[BEEF-vdW] orthorhombic YAlO₃, Hg_Al, 1 in 8: calculated max. energy gap near EF = 4.024 eV, calculated HOMO-LUMO energy gap ΔEHL = 0.336 eV
[r²SCAN+rVV10] Al2 Ca1 Rh2(100) in P4/nmm, no. 129, 8.5 Å film: work function = 4.04 eV
[PBEsol] Ca2 Fe3 P2 Ru1 Si2 in C2, no. 5: DOS within ~0.4 eV of EF = 0.703 states/eV per atom, alloy formation enthalpy from the I4mm parent compounds CaFe₂SiP and CaRu₂SiP = 13.74 meV/atom
[PBEsol] Ca1 N2 Sr1 Zn1 in I4mm, no. 107: C44 = 24.43 GPa, Poisson's ratio νH in the Hill approximation = 0.278, isotropic aggregate VP = 5.565 km s⁻¹, polycrystalline shear wave velocity = 3.085 km s⁻¹, Debye characteristic temperature from elastic data = 396.5 K
[r²SCAN] NiSiP2 in P3m1, (11-20) surface, 8.6 Å film: DOS within ~0.2 eV of EF = 0.365 states/eV per atom
[WC] Au2 Ba1 Ga2(100) in I4/mmm, no. 139, 9.1 Å film: DOS within ~0.2 eV of EF = 0.668 states/eV per atom
[vdW-DF2] Cd3 S3 Te2 Zn2(010) in Cm, no. 8, 8.3 Å film (remark: doubtful: it includes the strain energy of another functional's geometry): surface energy γ = 0.31 J/m²
[r²SCAN] As1 La1 Pt1 in P6̄m2, no. 187: enthalpy of formation = -1.49 eV per atom
[PBEsol] O7 Sc1 Ti2 Y1 in C2, no. 5, N_O (site 3 of 4), 4.76% N: net magnetic moment of the simulation cell (spin only) = 1 Bohr magnetons, largest local magnetic moment (spin contribution) = 0.512 Bohr magnetons
[PET-OMAD-S (machine-learned potential)] Ba1 Ca2 Mg1 in P4/mmm, no. 123: wavenumber of the lowest-lying optical phonon at the Brillouin zone centre (negative if imaginary) = 57.37 cm⁻¹
[PBEsol+SOC] O8 V2 Zn3 in Cmce, no. 64, Pt_V, 1 in 4: net magnetic moment of the simulation cell (spin only) = 0.955 Bohr magnetons, largest local magnetic moment (spin contribution) = 0.397 Bohr magnetons, maximum absolute site-resolved orbital moment m_orb = 0.244 Bohr magnetons
[PET-OMat-S (machine-learned potential)] Bi2 Se3(100) in P2₁/m, no. 11, 14.4 Å film: surface energy γ = 0.08 J/m²
[HSE06] Ag2 Ga1 Sc4 Zn1(112̄0) in R3̄m, no. 166, 11.8 Å film: calculated energy gap = 0.00 eV
[MACE-MPA-0 (machine-learned potential)] Al2 Ga1 In1 N4 in Pm, no. 6, v_Al[0] (site 3 of 4), 32-atom cell, from the pure elements (remark: doubtful: the cell, or its vacuum, may be too small for this result): formation energy E_f = 7.87 eV
[PBEsol] As2 Pd1 Y1(100) in P4/nmm, no. 129, 12.0 Å film: work function = 4.03 eV
[r²SCAN] Fe2 Li1 N3 Sr2 in C2/c, no. 15, In_Fe, 1 in 8: substitutional energy = 2.35 eV
[PET-OMAD-S (machine-learned potential)] La1 Pd1 Sn2 in Cmcm, no. 63: enthalpy of formation = -0.83 eV per atom
[r²SCAN+rVV10] Cu1 Mn1 Pd14 in P4/mmm, no. 123, v_Pd[0] (site 2 of 5), 32-atom cell: DOS within ~0.4 eV of EF = 1.074 states/eV per atom, spin polarisation of the electronic states near the Fermi level = -16.20 %, net magnetic moment of the simulation cell (spin only) = 16.31 Bohr magnetons, largest local magnetic moment (spin contribution) = 4.268 Bohr magnetons
[PET-MAD-S 1.6 (machine-learned potential)] Ca4Pd2Au in R-3m: enthalpy of formation = -0.62 eV per atom
[r²SCAN] Co3 Ni1(100) in I4/mmm, no. 139, 5.2 Å film: DOS within ~0.2 eV of EF = 0.836 states/eV per atom, spin polarisation of the electronic states near the Fermi level = -61.38 %, largest local magnetic moment (spin contribution) = 2.096 Bohr magnetons
[r²SCAN] Ru1 V11(001) in Immm, no. 71, 6.2 Å film: surface energy γ = 2.93 J/m²
[r²SCAN] BaPdAgSb2 in Cmme: cell parameter a = 6.792 Å, length of lattice vector b = 6.819 Å, cell length c = 11.11 Å
[vdW-DF2] HgO in P3221, Se substituting for O, 1 in 12: substitutional energy = 1.08 eV
[HSE06] Al1 Cu1(010) in P2₁/m, no. 11, 10.0 Å film: work function = 4.68 eV
[r²SCAN] ZnInPS in R3m, (11-20) surface, 4.0 Å film: calculated energy gap = 2.60 eV
[mBEEF] Ga1 In2 P2 Sb1(010) in Imm2, no. 44, 18.8 Å film: calculated energy gap = 0.94 eV
[PET-MAD-S 1.6 (machine-learned potential)] Mg5 Pt4 Zn4 in P1̄, no. 2, Pt_Zn[0], 26-atom cell, from the pure elements: formation energy E_f = -0.30 eV
[WC] Mg14AgIn in P4/mmm, neutral Mg vacancy (site 4 of 5), 32-atom cell: DOS within ~0.4 eV of EF = 0.444 states/eV per atom
[LDA] Ca6AgGa5 in Cmmm, (100) surface, 7.7 Å film: calculated energy gap = 0.00 eV
[HSE06] Cs2 I3 K1(112̄0) in P3̄m1, no. 164, 5.2 Å film: calculated lowest direct band-gap energy E_dir = 4.657 eV
[r²SCAN] Cu1 Sn2 Sr1(001) in Cmcm, no. 63, 4.5 Å film: work function = 3.75 eV
[PBEsol] Co4 Ir3 in I4/mmm, no. 139: volume = 12.1 A^3/atom